Calculated properties

rhombohedral YFeO3 (R-3c, no. 167) by LAK -> calculated band gap 0.00 eV [experimental value: YFeO3 (Pnma): band gap = 2.58 eV (indirect, n-type)]
tetragonal Rb2ClBr (P4/mmm, no. 123), +3% biaxial strain in the (001) plane, other dimensions held by HSE06@PBE -> calculated band gap 5.06 eV
smithsonite (ZnCO3), at 5 GPa by DFT-PBEsol -> calculated band gap 3.68 eV
B4N3P (P-6m2) by hybrid DFT (HSE06) -> calculated band gap 0.44 eV